Relaxed structures from a DFT study of these cases:
- H2 adsorbed on TiN(111), with a full layer of O in the places of the next N, and H on one O in three, carrying the product of O-H* + Mo(MeCp)(CO)2(NO) → O-Mo(CO)2(NO)* + MeCpH
- the reaction Mo(CO)2(NO)* + H2 → Mo(CO)(NO)(H2)* + CO on TiN(111), with a full layer of O in the places of the next N, and H on one O in three, carrying the product of O-H* + Mo(MeCp)(CO)2(NO) → O-Mo(CO)2(NO)* + MeCpH

They can include metastable forms and reference structures, such as a clean host or a free molecule. Learned potentials proposed many of the starting structures, and made any amorphous part.

A slab (C2H5MoN37O27Ti48), relaxed in r2SCAN+rVV10 with the first 48 atoms held:
120
Lattice="10.3475 0 0 -5.1737 8.9612 0 0 0 27.5" pbc="T T F"
O 1.725 0 6
O 6.898 0 6
O -0.862 1.494 6
O 4.312 1.494 6
O 1.725 2.987 6
O 6.898 2.987 6
O -0.862 4.481 6
O 4.312 4.481 6
O -3.449 5.974 6
O 1.725 5.974 6
O -0.862 7.468 6
O 4.312 7.468 6
Ti 3.449 0 6.95
Ti 8.623 0 6.95
Ti 0.862 1.494 6.95
Ti 6.036 1.494 6.95
Ti -1.725 2.987 6.95
Ti 3.449 2.987 6.95
Ti 0.862 4.481 6.95
Ti 6.036 4.481 6.95
Ti -1.725 5.974 6.95
Ti 3.449 5.974 6.95
Ti -4.312 7.468 6.95
Ti 0.862 7.468 6.95
N 0 0 8.17
N 5.174 0 8.17
N 2.587 1.494 8.17
N 7.761 1.494 8.17
N 0 2.987 8.17
N 5.174 2.987 8.17
N -2.587 4.481 8.17
N 2.587 4.481 8.17
N 0 5.974 8.17
N 5.174 5.974 8.17
N -2.587 7.468 8.17
N 2.587 7.468 8.17
Ti 1.725 0 9.389
Ti 6.898 0 9.389
Ti -0.862 1.494 9.389
Ti 4.312 1.494 9.389
Ti 1.725 2.987 9.389
Ti 6.898 2.987 9.389
Ti -0.862 4.481 9.389
Ti 4.312 4.481 9.389
Ti -3.449 5.974 9.389
Ti 1.725 5.974 9.389
Ti -0.862 7.468 9.389
Ti 4.312 7.468 9.389
N 8.623 0.002 10.607
N 0.86 1.499 10.617
N 6.036 1.493 10.617
N -1.719 2.989 10.62
N 3.457 2.98 10.609
N 0.858 4.479 10.61
N 6.038 4.47 10.609
N -1.729 5.979 10.618
N 3.448 5.975 10.603
N -4.308 7.47 10.61
N 0.859 7.468 10.608
N -1.73 8.957 10.62
Ti 0.004 0.004 11.836
Ti 7.768 1.49 11.836
Ti 2.588 4.462 11.813
Ti 7.752 4.482 11.849
Ti -0.008 5.971 11.837
Ti 5.186 5.964 11.815
Ti 2.58 7.478 11.83
Ti -0.003 8.952 11.836
Ti 2.586 1.502 11.851
Ti 0.011 3.004 11.856
Ti 5.176 2.982 11.855
Ti -2.607 7.469 11.854
N 4.326 4.454 13.041
N 1.699 5.984 13.023
N 4.314 7.496 13.023
N 4.314 1.506 13.075
N 9.482 1.489 13.082
N 1.71 2.985 13.077
N 6.884 2.989 13.076
N -0.86 4.465 13.076
N -3.441 5.984 13.077
N -0.862 7.467 13.082
N -3.44 8.949 13.076
N 1.731 8.947 13.072
Ti 3.457 5.968 14.08
Ti 6.072 1.428 14.248
Ti 0.904 4.54 14.24
Ti 5.957 7.458 14.244
Ti 8.616 0.002 14.323
Ti 3.488 0.071 14.26
Ti 0.886 1.409 14.26
Ti 3.37 3 14.256
Ti 8.54 2.984 14.261
Ti 6.062 4.555 14.26
Ti -1.666 5.908 14.264
Ti 0.855 7.476 14.319
O 2.586 1.502 15.268
O 7.766 1.483 15.265
O 7.75 4.482 15.264
O 2.63 4.568 15.333
O 0.017 5.974 15.27
O 5.078 5.972 15.317
O 2.626 7.387 15.307
O 0 8.95 15.266
O 5.161 8.945 15.271
O 0.002 2.991 15.383
O 5.175 2.982 15.386
O -2.595 7.466 15.389
H 0.027 2.982 16.348
H 5.2 2.941 16.351
H -2.595 7.474 16.353
Mo 3.409 5.965 16.895
H 1.58 2.374 17.665
C 4.132 4.489 17.954
C 1.764 5.889 17.986
N 4.139 7.163 18.021
H 1.167 2.684 18.203
O 4.574 3.581 18.516
O 0.811 5.828 18.623
O 4.638 7.944 18.732

A slab (C2H5MoN37O27Ti48), relaxed in r2SCAN+rVV10 with the first 48 atoms held:
120
Lattice="10.3475 0 0 -5.1737 8.9612 0 0 0 27.5" pbc="T T F"
O 1.725 0 6
O 6.898 0 6
O -0.862 1.494 6
O 4.312 1.494 6
O 1.725 2.987 6
O 6.898 2.987 6
O -0.862 4.481 6
O 4.312 4.481 6
O -3.449 5.974 6
O 1.725 5.974 6
O -0.862 7.468 6
O 4.312 7.468 6
Ti 3.449 0 6.95
Ti 8.623 0 6.95
Ti 0.862 1.494 6.95
Ti 6.036 1.494 6.95
Ti -1.725 2.987 6.95
Ti 3.449 2.987 6.95
Ti 0.862 4.481 6.95
Ti 6.036 4.481 6.95
Ti -1.725 5.974 6.95
Ti 3.449 5.974 6.95
Ti -4.312 7.468 6.95
Ti 0.862 7.468 6.95
N 0 0 8.17
N 5.174 0 8.17
N 2.587 1.494 8.17
N 7.761 1.494 8.17
N 0 2.987 8.17
N 5.174 2.987 8.17
N -2.587 4.481 8.17
N 2.587 4.481 8.17
N 0 5.974 8.17
N 5.174 5.974 8.17
N -2.587 7.468 8.17
N 2.587 7.468 8.17
Ti 1.725 0 9.389
Ti 6.898 0 9.389
Ti -0.862 1.494 9.389
Ti 4.312 1.494 9.389
Ti 1.725 2.987 9.389
Ti 6.898 2.987 9.389
Ti -0.862 4.481 9.389
Ti 4.312 4.481 9.389
Ti -3.449 5.974 9.389
Ti 1.725 5.974 9.389
Ti -0.862 7.468 9.389
Ti 4.312 7.468 9.389
N 8.623 0.001 10.607
N 0.86 1.499 10.618
N 6.036 1.493 10.616
N -1.719 2.989 10.62
N 3.457 2.98 10.61
N 0.858 4.479 10.61
N 6.038 4.47 10.609
N -1.729 5.979 10.618
N 3.448 5.975 10.603
N -4.308 7.469 10.61
N 0.86 7.468 10.607
N -1.73 8.958 10.62
Ti 0.004 0.004 11.836
Ti 7.768 1.49 11.834
Ti 2.588 4.461 11.814
Ti 7.752 4.482 11.85
Ti -0.008 5.972 11.836
Ti 5.186 5.963 11.817
Ti 2.58 7.477 11.83
Ti -0.003 8.951 11.835
Ti 2.586 1.503 11.852
Ti 0.011 3.004 11.856
Ti 5.177 2.982 11.855
Ti -2.607 7.469 11.855
N 4.326 4.453 13.043
N 1.699 5.984 13.023
N 4.314 7.496 13.023
N 4.313 1.506 13.075
N 9.484 1.49 13.081
N 1.71 2.985 13.079
N 6.884 2.989 13.075
N -0.859 4.466 13.075
N -3.442 5.983 13.078
N -0.862 7.467 13.081
N -3.441 8.949 13.077
N 1.731 8.947 13.07
Ti 3.457 5.969 14.082
Ti 6.071 1.43 14.245
Ti 0.905 4.541 14.241
Ti 5.956 7.457 14.246
Ti 8.617 0.002 14.319
Ti 3.49 0.07 14.261
Ti 0.888 1.409 14.264
Ti 3.371 3.001 14.26
Ti 8.54 2.984 14.257
Ti 6.062 4.555 14.263
Ti -1.667 5.907 14.264
Ti 0.855 7.476 14.317
O 2.587 1.501 15.266
O 7.768 1.483 15.263
O 7.751 4.481 15.265
O 2.628 4.57 15.334
O 0.017 5.975 15.269
O 5.077 5.972 15.32
O 2.625 7.39 15.303
O 0.002 8.949 15.264
O 5.16 8.944 15.27
O 0.002 2.991 15.389
O 5.176 2.981 15.389
O -2.595 7.465 15.389
H 5.217 2.921 16.353
H -0.014 2.993 16.353
H -2.592 7.474 16.353
Mo 3.397 5.975 16.895
H 6.657 1.347 17.558
C 4.09 4.519 18.007
C 1.742 5.936 17.971
N 4.119 7.189 18.01
H 6.234 1.544 18.139
O 4.501 3.639 18.631
O 0.782 5.904 18.599
O 4.608 7.983 18.712

A slab (C2H3MoN37O27Ti48), relaxed in r2SCAN+rVV10 with the first 48 atoms held:
118
Lattice="10.3475 0 0 -5.1737 8.9612 0 0 0 27.5" pbc="T T F"
O 1.725 0 6
O 6.898 0 6
O -0.862 1.494 6
O 4.312 1.494 6
O 1.725 2.987 6
O 6.898 2.987 6
O -0.862 4.481 6
O 4.312 4.481 6
O -3.449 5.974 6
O 1.725 5.974 6
O -0.862 7.468 6
O 4.312 7.468 6
Ti 3.449 0 6.95
Ti 8.623 0 6.95
Ti 0.862 1.494 6.95
Ti 6.036 1.494 6.95
Ti -1.725 2.987 6.95
Ti 3.449 2.987 6.95
Ti 0.862 4.481 6.95
Ti 6.036 4.481 6.95
Ti -1.725 5.974 6.95
Ti 3.449 5.974 6.95
Ti -4.312 7.468 6.95
Ti 0.862 7.468 6.95
N 0 0 8.17
N 5.174 0 8.17
N 2.587 1.494 8.17
N 7.761 1.494 8.17
N 0 2.987 8.17
N 5.174 2.987 8.17
N -2.587 4.481 8.17
N 2.587 4.481 8.17
N 0 5.974 8.17
N 5.174 5.974 8.17
N -2.587 7.468 8.17
N 2.587 7.468 8.17
Ti 1.725 0 9.389
Ti 6.898 0 9.389
Ti -0.862 1.494 9.389
Ti 4.312 1.494 9.389
Ti 1.725 2.987 9.389
Ti 6.898 2.987 9.389
Ti -0.862 4.481 9.389
Ti 4.312 4.481 9.389
Ti -3.449 5.974 9.389
Ti 1.725 5.974 9.389
Ti -0.862 7.468 9.389
Ti 4.312 7.468 9.389
N 8.623 0.001 10.607
N 0.86 1.499 10.617
N 6.036 1.493 10.617
N -1.719 2.989 10.62
N 3.457 2.98 10.609
N 0.858 4.479 10.609
N 6.038 4.47 10.609
N -1.729 5.979 10.618
N 3.448 5.975 10.603
N -4.308 7.47 10.61
N 0.86 7.468 10.608
N -1.73 8.957 10.62
Ti 0.004 0.004 11.836
Ti 7.768 1.49 11.835
Ti 2.588 4.462 11.813
Ti 7.752 4.483 11.849
Ti -0.008 5.971 11.836
Ti 5.186 5.963 11.815
Ti 2.58 7.478 11.83
Ti -0.003 8.952 11.836
Ti 2.586 1.503 11.851
Ti 0.011 3.004 11.855
Ti 5.176 2.982 11.855
Ti -2.607 7.469 11.855
N 4.326 4.454 13.042
N 1.699 5.984 13.024
N 4.314 7.496 13.023
N 4.314 1.506 13.076
N 9.483 1.489 13.082
N 1.71 2.985 13.078
N 6.883 2.989 13.076
N -0.859 4.465 13.075
N -3.441 5.984 13.077
N -0.862 7.467 13.082
N -3.441 8.95 13.077
N 1.732 8.947 13.071
Ti 3.457 5.968 14.081
Ti 6.072 1.428 14.249
Ti 0.905 4.541 14.241
Ti 5.957 7.457 14.244
Ti 8.615 0.003 14.323
Ti 3.489 0.07 14.26
Ti 0.888 1.408 14.264
Ti 3.37 3 14.257
Ti 8.54 2.984 14.257
Ti 6.062 4.555 14.261
Ti -1.667 5.908 14.263
Ti 0.856 7.475 14.318
O 2.587 1.501 15.266
O 7.767 1.484 15.265
O 7.75 4.482 15.264
O 2.63 4.569 15.332
O 0.017 5.974 15.27
O 5.078 5.973 15.318
O 2.626 7.387 15.306
O 0 8.949 15.266
O 5.161 8.944 15.271
O 0.002 2.992 15.389
O 5.176 2.982 15.386
O -2.595 7.465 15.389
H 5.199 2.94 16.351
H -0.013 2.993 16.353
H -2.593 7.473 16.353
Mo 3.405 5.966 16.895
C 4.135 4.497 17.962
C 1.756 5.894 17.98
N 4.112 7.173 18.028
O 4.583 3.596 18.53
O 0.802 5.839 18.615
O 4.583 7.966 18.744

A slab (CH5MoN37O26Ti48), relaxed in r2SCAN+rVV10 with the first 48 atoms held:
118
Lattice="10.3475 0 0 -5.1737 8.9612 0 0 0 27.5" pbc="T T F"
O 1.725 0 6
O 6.898 0 6
O -0.862 1.494 6
O 4.312 1.494 6
O 1.725 2.987 6
O 6.898 2.987 6
O -0.862 4.481 6
O 4.312 4.481 6
O -3.449 5.974 6
O 1.725 5.974 6
O -0.862 7.468 6
O 4.312 7.468 6
Ti 3.449 0 6.95
Ti 8.623 0 6.95
Ti 0.862 1.494 6.95
Ti 6.036 1.494 6.95
Ti -1.725 2.987 6.95
Ti 3.449 2.987 6.95
Ti 0.862 4.481 6.95
Ti 6.036 4.481 6.95
Ti -1.725 5.974 6.95
Ti 3.449 5.974 6.95
Ti -4.312 7.468 6.95
Ti 0.862 7.468 6.95
N 0 0 8.17
N 5.174 0 8.17
N 2.587 1.494 8.17
N 7.761 1.494 8.17
N 0 2.987 8.17
N 5.174 2.987 8.17
N -2.587 4.481 8.17
N 2.587 4.481 8.17
N 0 5.974 8.17
N 5.174 5.974 8.17
N -2.587 7.468 8.17
N 2.587 7.468 8.17
Ti 1.725 0 9.389
Ti 6.898 0 9.389
Ti -0.862 1.494 9.389
Ti 4.312 1.494 9.389
Ti 1.725 2.987 9.389
Ti 6.898 2.987 9.389
Ti -0.862 4.481 9.389
Ti 4.312 4.481 9.389
Ti -3.449 5.974 9.389
Ti 1.725 5.974 9.389
Ti -0.862 7.468 9.389
Ti 4.312 7.468 9.389
N 8.62 0 10.609
N 0.861 1.501 10.611
N 6.034 1.495 10.615
N -1.721 2.991 10.614
N 3.453 2.982 10.614
N 0.86 4.478 10.614
N 6.036 4.472 10.611
N -1.724 5.978 10.616
N 3.447 5.974 10.609
N -4.309 7.468 10.609
N 0.862 7.468 10.61
N -1.724 8.956 10.616
Ti 0.009 0.008 11.818
Ti 5.177 -0.001 11.845
Ti 2.583 1.484 11.846
Ti 7.766 1.494 11.836
Ti -2.591 4.486 11.846
Ti 2.593 4.477 11.832
Ti 0.003 5.973 11.844
Ti 5.182 5.963 11.816
Ti -2.604 7.468 11.846
Ti 2.582 7.468 11.837
Ti -0.001 2.989 11.851
Ti 5.174 2.986 11.852
N 4.308 7.467 13.031
N -0.858 1.5 13.07
N 4.314 1.505 13.074
N 1.704 2.976 13.074
N 6.878 2.996 13.076
N -0.86 4.466 13.074
N 4.316 4.471 13.067
N -3.435 5.977 13.06
N 1.715 5.984 13.055
N -0.854 7.466 13.083
N 1.718 8.948 13.06
N -3.433 8.957 13.059
Ti 8.599 0.047 14.229
Ti 3.422 5.923 14.216
Ti 6 7.471 14.178
Ti 3.498 0.054 14.266
Ti 0.881 1.404 14.257
Ti 6.068 1.429 14.256
Ti 3.359 2.974 14.257
Ti 8.533 2.997 14.259
Ti 0.895 4.542 14.254
Ti 6.057 4.561 14.254
Ti -1.676 5.916 14.263
Ti 0.876 7.465 14.323
O 2.576 1.481 15.265
O 7.765 1.493 15.262
O 2.59 4.477 15.256
O 7.749 4.49 15.266
O 0.008 5.973 15.268
O 5.127 6.042 15.309
O 2.685 7.463 15.339
O 5.127 8.891 15.312
O 0.007 8.956 15.27
O -0.005 2.978 15.387
O 5.165 2.995 15.389
O -2.588 7.465 15.386
H 0.012 2.994 16.351
H 5.156 2.989 16.353
H -2.602 7.46 16.358
Mo 4.304 7.392 16.855
H 3.609 8.866 17.65
N 5.802 7.431 17.795
C 3.589 5.936 17.962
H 3.296 8.192 18.119
O -3.446 7.469 18.25
O 3.209 5.062 18.606
